Simulation summary

| crystal | case | method | result |
|---|---|---|---|
| an isolated pair of neutral Sr and Sn atoms | lowest electronic state found, spin-unrestricted | scalar-relativistic r²SCAN | S² expectation value at an internuclear distance of 2.2 Å 2.01; S² expectation value at an internuclear distance of 2.4 Å 2.01; S² expectation value at an internuclear distance of 2.6 Å 2.47; S² expectation value at an internuclear distance of 2.8 Å 2.48 |
| Cu + Cs system (two neutral atoms in free space) | lowest electronic state found, spin-unrestricted | scalar-relativistic r²SCAN | S² expectation value at an internuclear distance of 1.4 Å 0.00; S² expectation value at an internuclear distance of 1.5 Å 0.00; S² expectation value at an internuclear distance of 1.6 Å 0.00; S² expectation value at an internuclear distance of 1.8 Å 0.00; S² expectation value at an internuclear distance of 2 Å 0.00; S² expectation value at an internuclear distance of 2.2 Å 0.00 |
| Ar + Cs system (two neutral atoms in free space) | lowest electronic state found, spin-unrestricted | scalar-relativistic r²SCAN | S² expectation value at an internuclear distance of 2 Å 0.75; S² expectation value at an internuclear distance of 2.2 Å 0.75; S² expectation value at an internuclear distance of 2.4 Å 0.75; S² expectation value at an internuclear distance of 2.6 Å 0.75; S² expectation value at an internuclear distance of 2.8 Å 0.75; S² expectation value at an internuclear distance of 3 Å 0.75 |
| Li + Sb system (two neutral atoms in free space) | lowest electronic state found, spin-unrestricted | scalar-relativistic r²SCAN | S² expectation value at an internuclear distance of 0.8 Å 0.00; S² expectation value at an internuclear distance of 0.9 Å 0.00; S² expectation value at an internuclear distance of 1 Å 0.00; S² expectation value at an internuclear distance of 1.1 Å 0.00; S² expectation value at an internuclear distance of 1.2 Å 0.00; S² expectation value at an internuclear distance of 1.3 Å 0.00 |